{"compound": "rock-salt MgO with 8 Be for Mg in 16 formula units", "system": "lowest arrangement found, stress-free", "method": "LDA", "remark": "not checked against measurements; the rock-salt cell is probably only metastable; the rock-salt cell is far from its ideal form", "energy relative to 0.5 rock-salt MgO + 0.5 wurtzite BeO [meV per formula unit]": 309.2}